DFT results

cubic HfO2 | DFT-PBE | orientationally averaged effective hole mass (harmonic average): 0.725 m₀